Computed values

Formula & Case & Method & Remark & I_IR per cell (E ⊥ surface) [km/mol] \\
\hline
hydroxylated α-cristobalite SiO2(101) (single silanols, 4.9 OH/nm²) & band of the La-O stretch of O bonded to Hf and La (mixed with the skeletal bend at Hf bonded to three N and O; 2 modes per cell) at the reacting site after the step La-O-H* + Hf(NMe2)4 → La-O-Hf(NMe2)3* + HNMe2 (earlier: LaCp3 binds at O-H and loses Cp as CpH, then H2O replaces the grafted group's Cp with OH, releasing CpH (twice)), 1.6 nm² cell & rev-vdW-DF2 & not checked against measurements; other bonds also changed, which the equation doesn't show; the product may have lower forms; less sure, as it couples to atoms that were held & 8.2 \\
bare Si(001)-2×1 & band of the symmetric stretch of H bonded to Ge and Si (one mode per cell) at the reacting site after the step Ge2H6(g) → Ge2H5* + H* (at neighbouring atoms of two dimers in one row (bare Si and bare Ge)), 2.4 nm² cell & r2SCAN+rVV10 & not checked against measurements; the product may have lower forms & 0.1 \\
β-Si3N4(0001) with 6.0 NH2/nm² and 6.0 NH/nm² & band of the Si-N stretch of NH2 bonded to Si (mixed with the motion of the slab's own bonds; 5 modes per cell) at the reacting site before the step N-H* + Hf(NMe2)4 → N-Hf(NMe2)3* + HNMe2, 1.5 nm² cell & rev-vdW-DF2 & not checked against measurements & 100 \\
hydroxyl-terminated monoclinic HfO2(-111) with 2.3 terminal and 2.3 bridged OH per nm² & band of the Hf-O stretch of O bonded to Hf and Mo (mixed with the antisymmetric Hf-O stretch of O bonded to three Hf and Mo; Mo-O stretch of O bonded to three Hf and Mo; one mode per cell) at the reacting site before the step O-MoO2Cl* + H2O → O-MoO2(OH)* + HCl (earlier: MoO2Cl2 binds at O-H and loses Cl as HCl), 1.3 nm² cell & DFT-PBEsol & not checked against measurements; less sure, as it couples to atoms that were held & 12 \\
amorphous InGaZnO4 with 6.9 OH/nm² & band of the wag of SiH2 bonded to N and O (mixed with the scissor of SiH2 bonded to N and O; one mode per cell) at the reacting site before the step O-H* + O-SiH2(NEt2)* → (O)2SiH2* + HNEt2 (earlier: SiH2(NEt2)2 binds at O-H and loses NEt2 as HNEt2), 1.2 nm² cell & rev-vdW-DF2 & not checked against measurements; one small patch, and a learned potential made the glass & 0.3 \\